Simulation summary

When Au incorporated on the Ca sublattice in α-CaF₂ is calculated with r2SCAN with HSE06 band edges (remark: a further charge may be stable; this method missed its lab check), the lowest stable charge state is -3 e.